DFT results

[rev-vdW-DF2//r2SCAN+rVV10] clean vicinal Si(001)-2×1 with rebonded SB steps, reaction SnH4(g) → SnH3* + H* (dissociative adsorption) at the two atoms of the upper terrace's last dimer (bare Si and bare Si), 4.73 nm² cell (remark: not checked against measurements; the steps were kept buckled, though a level form with spins is lower in some methods): ΔE_rxn from the separated reactants to the product = -2.24 eV